DFT results

Crystal & Space group & Theory & Result \\
\hline
Zr4PSe5 & C2/m & r²SCAN & phosphorus electric field gradient (V$_{zz}$) -0.43 ×10²¹ V/m²; phosphorus electric field gradient (EFG) asymmetry parameter 0.57 \\
hexagonal RaMnO$_3$ & #194 & r2SCAN+U shifted to the HSE06 gap & long-wavelength refractive index 2.16; optical dielectric constant 4.65; index of refraction at 589 nm 2.23; birefringence Δn at long wavelengths 0.226; birefringence at a wavelength of 589 nm 0.268; V-number 20 \\